Within RPBE-D3(0) on r2SCAN+rVV10 geometries, Si/1H-WSe2 (one Si atom, pristine free-standing monolayer) (remark: r2SCAN+rVV10 missed the one such barrier measured; bonds of the sheet break open; new bonds form within the sheet; a trap on the path costs more to leave; the atom probably desorbs more easily than it passes; assumes that the spin changes freely; partly strain, at r2SCAN+rVV10's lattice constant) is found to have a barrier to pass through the sheet from where it lands of 1.72 eV.
one Pb atom on free-standing monolayer 1T-SnS2 with one S vacancy in the upper face was studied in r2SCAN+rVV10 (remark: not checked against measurements), where its barrier to pass through the sheet from where it lands (from above) equals 1.95 eV and its barrier to pass through the sheet from where it lands (from below) equals 1.89 eV.
Cl/1H-WSe2 (one Cl atom, pristine free-standing monolayer) was studied in HSE06-D3(BJ) on r2SCAN+rVV10 geometries (remark: r2SCAN+rVV10 missed the one such barrier measured; bonds of the sheet break open; new bonds form within the sheet; the atom probably desorbs more easily than it passes; partly strain, at r2SCAN+rVV10's lattice constant), where its barrier to pass through the sheet from where it lands equals 6.37 eV.
Within HSE06-D3(BJ) on r2SCAN+rVV10 geometries, one C atom on free-standing graphene with a divacancy rebuilt as three pentagons and three heptagons (remark: r2SCAN+rVV10 missed the one such barrier measured; bonds of the sheet break open; may not be converged; only between two bound sites, not for getting free; leaving the opening costs more; changing places with one of the sheet's atoms may be far easier; partly strain, at r2SCAN+rVV10's lattice constant) is found to have a barrier to pass through the sheet from where it lands of 0.27 eV.
Within r2SCAN+rVV10, one Ga atom on free-standing monolayer 1H-MoSe2 with one Mo vacancy (remark: not checked against measurements; the atom falls into the opening, which then holds it; leaving the opening costs more) is found to have a barrier to pass through the sheet from where it lands of 0.00 eV.
Within rev-vdW-DF2 on r2SCAN+rVV10 geometries, one Br atom on free-standing graphene with a 21.8° tilt boundary of pentagons and heptagons (remark: r2SCAN+rVV10 missed the one such barrier measured; bonds of the sheet break open; a lower site may be missing; the atom probably desorbs more easily than it passes; partly strain, at r2SCAN+rVV10's lattice constant) is found to have a barrier to pass through the sheet from where it lands of 10.09 eV.
Within rev-vdW-DF2 on r2SCAN+rVV10 geometries, lone rhenium atom on a free-standing one-layer 1H-MoSe2 membrane with one vacant Se column (two Se atoms missing) (remark: not checked against measurements; leaving the opening costs more) is found to have a barrier to pass through the sheet from where it lands of 1.20 eV and a barrier to pass through the sheet from its deepest site of 1.25 eV.
F/1H-MoS2 (one F atom, free-standing monolayer, one top-side V_S) was studied in rev-vdW-DF2 on r2SCAN+rVV10 geometries (remark: r2SCAN+rVV10 missed the one such barrier measured; bonds of the sheet break open; the atom probably desorbs more easily than it passes; partly strain, at r2SCAN+rVV10's lattice constant), where its barrier to pass through the sheet from where it lands (from above) equals 5.70 eV and its barrier to pass through the sheet from where it lands (from below) equals 3.39 eV.
one F atom on free-standing graphene with a single C vacancy whose 3 rim atoms are replaced by N was studied in rev-vdW-DF2 on r2SCAN+rVV10 geometries (remark: r2SCAN+rVV10 missed the one such barrier measured; the atom probably desorbs more easily than it passes; partly strain, at r2SCAN+rVV10's lattice constant), where its barrier to pass through the sheet from where it lands equals 3.86 eV and its barrier to pass through the sheet from its deepest site equals 3.86 eV.
one N atom on free-standing graphene with a Stone-Wales defect was studied in HSE06-D3(BJ) on r2SCAN+rVV10 geometries (remark: r2SCAN+rVV10 missed the one such barrier measured; bonds of the sheet break open; a trap on the path costs more to leave; only between two bound sites, not for getting free; leaving the opening costs more; partly strain, at r2SCAN+rVV10's lattice constant), where its barrier to pass through the sheet from where it lands equals 1.38 eV.
a lone Si atom on a substrate-free monolayer of hexagonal BN with one vacant B site was studied in HSE06-D3(BJ) on r2SCAN+rVV10 geometries (remark: r2SCAN+rVV10 missed the one such barrier measured; only between two bound sites, not for getting free; leaving the opening costs more; partly strain, at r2SCAN+rVV10's lattice constant), where its barrier to pass through the sheet from where it lands equals 2.33 eV.
Within RPBE on r2SCAN+rVV10 geometries, one Re atom on free-standing monolayer 1T-HfSe2 with two Se vacancies, one in each face and as close as they can be (remark: not checked against measurements; the empty opening is metastable; leaving the opening costs more) is found to have a barrier to pass through the sheet from where it lands of 1.03 eV.
one Nb adatom on free-standing monolayer 1H-MoS2 with three vacant S columns around one ring was studied in RPBE on r2SCAN+rVV10 geometries (remark: not checked against measurements; leaving the opening costs more), where its barrier to pass through the sheet from where it lands equals 2.53 eV.